Calculated properties

| formula | space group | case | theory | remark | result |
|---|---|---|---|---|---|
| MnIn2 | P4/mmm | - | PET-OMat-S (machine-learned potential) | - | volume 20.2 Å³ per atom |
| SrMg5 | P6/mmm | on the lattice of SrIn5 | PBEsol | - | resistivity times mean free path, ρλ (along c) 12.63 10⁻¹⁶ Ω m² |
| Ta2W2S7Se | P3m1 | - | HSE06 | doubtful: it includes the strain energy of another functional's geometry | formation energy -0.77 eV per atom |
| Ag5Sn | C2 | -1% biaxial strain in the (100) plane | vdW-DF3-opt2 | - | density of states within about 0.2 eV of the Fermi level 0.280 states/eV per atom |